Simulation summary

At the r²SCAN level, Be3Hg2Se3Te2 (Cm) (ε_[010] = -1%, uniaxial) shows a direction-averaged hole mass mh (harmonic mean) of 0.387 m0, a strain energy per atom of 0.563 meV per atom and a uniaxial stress (tension positive) of -0.747 GPa. At the GGA-PBEsol level, Zn3NiGd2 (Pmm2) shows an electronic density of states near the Fermi level (within about 0.2 eV) of 0.801 states/eV per atom, a spin polarization near EF of 1.11 % and a largest local magnetic moment (spin contribution) of 6.843 μB. According to r2SCAN+rVV10, ReHf2S3Se3 (Cm) has a formation enthalpy of -1.1 eV atom⁻¹. According to HSEsol, C14H14N4O4 (P-1) (at 1 GPa) has a theoretical bandgap energy of 3.1 eV.